Calculated properties

1. AuIn4 (space group C2/m, #12): SevenNet-0 (machine-learned potential) cell volume per atom 25.9 Å^3/atom
2. CaMgF4 (space group Pmmn, #59): PET-MAD-S 1.6+D3(BJ) (machine-learned potential) cell volume per atom 11.6 Å^3/atom
3. L12 Ag3Au (space group Pm-3m, #221): PET-OMat-S (machine-learned potential) cell volume per atom 17.8 Å^3/atom
4. zinc-blende SiGe: Tersoff (force field) cell volume per atom 21.3 Å^3/atom
5. In4GaP4As (space group Cm, #8): PBEsol cell volume per atom 24.7 Å^3/atom
6. La2InGa11 (space group Cm, #8): PET-OMat-S (machine-learned potential) cell volume per atom 21.4 Å^3/atom
7. Si6SnGe5 (space group P31m, #157): GFN1-xTB (tight binding) cell volume per atom 23.7 Å^3/atom
8. Nb6PtAu (space group Pm-3): LDA cell volume per atom 16.7 Å^3/atom